Simulation summary

* (110) orthorhombic Cu2O3 surface (Fdd2, #43), 11.2 Å slab: r2SCAN surface energy per unit area 1.5 J/m2
* (100) tetragonal Co3Ag2Cu2 surface (I4mm, #107), 5.3 Å slab: r2SCAN (remark: doubtful: it includes the strain energy of another functional's geometry) surface energy per unit area 1.5 J/m2
* (110) β-PtO2 surface (Pnnm, #58), 12.7 Å slab: SevenNet-l3i5 (machine-learned potential) surface energy per unit area 1.0 J/m2
* (100) tetragonal ordered Cd0.2Hg0.4Zn0.4Te surface (I-4m2, #119), 6.7 Å slab: PET-OMAD-S (machine-learned potential) surface energy per unit area 0.3 J/m2
* (11-20) rhombohedral ordered Cd0.5Zn0.5Se surface (R3m, #160), 10.3 Å slab: PBEsol surface energy per unit area 0.3 J/m2
* (001) orthorhombic YWN3 surface (Cmcm, #63), 9.0 Å slab: r2SCAN surface energy per unit area 1.3 J/m2
* (100) tetragonal Lu2Au2In surface (P4/mbm, #127), 11.6 Å slab: r2SCAN surface energy per unit area 1.4 J/m2
* (100) orthorhombic CaRhBi surface (Pnma, #62), 10.9 Å slab: PET-OMat-S (machine-learned potential) surface energy per unit area 0.6 J/m2